Compound  Symmetry  Case  Functional  Result
SnGaY  I41md  -  DFT (r2SCAN)  principal EFG component Vzz at the Sn site 7.71 ×10²¹ V/m²; quadrupole asymmetry parameter for tin 0.86
Zn2AgNaBr6  C2/c  -  r2SCAN+rVV10  average Na Bader charge 0.88 e; average Ag Bader charge 0.54 e; average Zn Bader charge 1.04 e; average Br Bader charge -0.58 e
YHBr2  R3m  -  r2SCAN+rVV10  principal EFG component Vzz at the Y site 4.59 ×10²¹ V/m²; quadrupole asymmetry parameter for yttrium 0.00; principal EFG component Vzz at the H site -0.49 ×10²¹ V/m²; quadrupole asymmetry parameter for hydrogen 0.00; magnitude of e²qQ/h at the H site 0.034 MHz; highest pure quadrupole resonance frequency of hydrogen 0.026 MHz
MnTl4Cl6  P4/mnc  -  r2SCAN+U+rVV10  enthalpy of formation -1.3 eV atom⁻¹
Ga8CoHo2  P4/mmm  -  DFT (r2SCAN)  average Ho Bader charge 1.37 e; average Co Bader charge -0.56 e; average Ga Bader charge -0.27 e
Ba2AuIn4Ge3  P-4m2  -  DFT (r2SCAN)  Ba 5p orbital occupancy per atom 6.0; Ba 5p-band center vs. EF (occupied states) -14.23 eV; Au 5d orbital occupancy per atom 9.7; Au 5d-band center vs. EF (occupied states) -4.63 eV; In 5s orbital occupancy per atom 1.3; In 5s-band center vs. EF (occupied states) -5.64 eV
manganese(IV) carbonate  P21/c  -  r2SCAN+U shifted to the HSE06 gap  index of refraction along b at a wavelength of 589 nm 2.08; n (λ = 589 nm, E at 26° to a) 2.45; n (λ = 589 nm, E at 56° to c) 2.50
OsLi2Br6  P-31m  -  r2SCAN+rVV10  magnetic moment 0.0 μ_B/atom
CdEuP2O7  P-1  -  DFT (r2SCAN)  enthalpy of formation -2.6 eV atom⁻¹
Tl2Li5  R-3m  -  DFT (r2SCAN)  C_abs/V of a small sphere in water (400–700 nm) 32 μm²/μm³; C_abs/V of a small sphere in water (700–1350 nm) 4.5 μm²/μm³
NpTl2NaTe4  P2/m  -  r2SCAN+rVV10  enthalpy of formation -0.7 eV atom⁻¹
HgCa2Cs3F9  P-3m1  -  r2SCAN with spin–orbit coupling  valence-band spin splitting Δv 0.00 meV; coefficient α of the SOC-induced valence-band spin splitting 0.00 eV Å; spin splitting ΔCB 0.00 meV; spin-splitting coefficient α for conduction electrons 0.00 eV Å
Rb2HPO4  P21  -  hybrid DFT (HSE06)  calculated bandgap 6.1 eV
Rh5Te8  P-3m1  -  DFT (r2SCAN)  width of the hyperbolic region 0.00 eV; avg. Im ε_inter for λ from 800 to 2500 nm 33
Au3GeSb2  I4/mmm  -  DFT (r2SCAN)  principal EFG component Vzz at the Ge site 1.72 ×10²¹ V/m²; quadrupole asymmetry parameter for germanium 0.05; magnitude of e²qQ/h at the Ge site 8.13 MHz; highest pure quadrupole resonance frequency of germanium 1.36 MHz; principal EFG component Vzz at the Sb site -5.86 ×10²¹ V/m²; quadrupole asymmetry parameter for antimony 0.03
MnSbSe2I  C2/m  -  r2SCAN+rVV10 shifted to the HSE06 gap  calculated offset of the absorption onset above the band gap 0.34 eV; energy at which direct absorption first reaches 10 per micrometre 2.54 eV; linear absorption coefficient (direct transitions, 589 nm) 0.60 per μm; ideal solar conversion efficiency of a 0.5 micron thick PV cell without phonon-assisted absorption 16.4 %
Na4Au2BiSb  Amm2  -  r2SCAN with spin–orbit coupling  valence-band spin splitting Δv 13 meV; coefficient α of the SOC-induced valence-band spin splitting 0.57 eV Å; spin splitting ΔCB 0.00 meV; spin-splitting coefficient α for conduction electrons 0.06 eV Å
SnInPt4Ba2  P-3m1  -  DFT (r2SCAN)  real part of the dielectric function at 633 nm -3.9; imaginary permittivity ε″ at 633 nm 7.4
CdSrBaSbP  Cmc21  121Sb Mössbauer parameters  r2SCAN+rVV10  Sb isomer shift relative to InSb 1.04 mm/s; quadrupole coupling eQV_zz at the Sb site 9.58 mm/s; principal EFG component Vzz at the Sb site -21.9 ×10²¹ V/m²; quadrupole asymmetry parameter for antimony 0.64
NbTiCAs  P-6m2  -  DFT (r2SCAN)  ρ × λ (worst axis) 43.8 ×10⁻¹⁶ Ω m²
Zn4B2S6O25  P-3  -  hybrid DFT (HSE06)  calculated bandgap 7.0 eV
Mn5Si3  I4mm  -  DFT (r2SCAN)  bulk modulus B0 120 GPa
Ca2CuAl7  P-4m2  -  DFT (r2SCAN)  cell volume per atom 20 Å3/atom
TiY3Rb3S8  R-3m  -  r2SCAN+rVV10  ΔE(VB1–VB2) 0.00 eV